Computed values

Ni3BaP2(100) surface (C2/m, #12), 13.2 Å film; r2SCAN; WF: 3.2 eV